First-principles data

Compound, Symmetry, System, Method, Remark, Result
"RbLaO₂(101̄4) with a rhombohedral lanthanum aluminate (101̄4) overlayer, fit 2", -, -, r²SCAN+rVV10 with HSE06 band edges, -, valence offset (film less substrate) -0.781 eV; conduction offset (film less substrate) -0.283 eV
"LaRh(010) on a sodium chloride (100) substrate, fit 2", -, -, r²SCAN+rVV10, this method failed a lab check: work of separation, work of separation 0.299 J/m²
molybdenum(110) on a strontium titanate (110) substrate, -, -, r²SCAN+rVV10, -, shortest distance across 2.03 Å; interface dipole 0.664 eV
lanthanum(001)/scheelite-structured YLF(112) interface, -, -, r²SCAN+rVV10, this method failed a lab check: a work of adhesion's change between two substrates, work of separation 0.670 J/m²; work of adhesion (at most twice the metal's surface energy) 0.672 J/m²; contact angle 102 degrees
TaRe₂Si, Fm3̄m, partner: MgO(001), DFT-r2SCAN, -, work of adhesion to MgO(001) by r2SCAN 1.78 J/m²
P63mc BeO(0001)A on P63/mmc MoS2(0001), -, -, r²SCAN+rVV10, -, shortest distance across 2.97 Å
ThCuSn, P6₃/mmc, -, r²SCAN+rVV10, the magnetic order is undecided, largest atomic moment 0.14 μB; magnetisation 0.07 T; size of the spin polarisation at Fermi level 50 %; lead of parallel spins over the best other order 2 meV per magnetic atom
indium phosphide (100) with a lithium chloride (100) overlayer, -, -, r²SCAN+rVV10 with HSE06 band edges, -, valence offset (film less substrate) -2.97 eV; conduction offset (film less substrate) 3.54 eV
a-Sc₀.₈Al₀.₂O₁.₅/4H-SiC gate stack, -, -, DFT-r2SCAN, a learned potential made the glass, insulator density 3.49 g/cm³; insulator's optical permittivity 3.84
InₓAl₁₋ₓAs (x = 0.75)/InₓGa₁₋ₓSb (x = 0.3125) heterojunction grown on AlAs₀.₂₅Sb₀.₇₅(001), -, -, HSE06 with spin–orbit coupling, -, electron barrier from the first layer into the second 0.524 eV; hole barrier from the first layer into the second -0.897 eV; calculated first layer's gap 0.756 eV; calculated second layer's gap 0.383 eV
scandium(0001)/fluorite-structured strontium fluoride (111) interface, -, -, r²SCAN+rVV10, this method failed a lab check: a work of adhesion's change between two substrates, work of separation 0.720 J/m²; work of adhesion (at most twice the metal's surface energy) 0.717 J/m²; contact angle 121 degrees
6H silicon carbide (0001)B with a magnesium chloride (0001) overlayer, -, -, r²SCAN+rVV10 with HSE06 band edges, -, valence offset (film less substrate) -4.08 eV; conduction offset (film less substrate) 0.00942 eV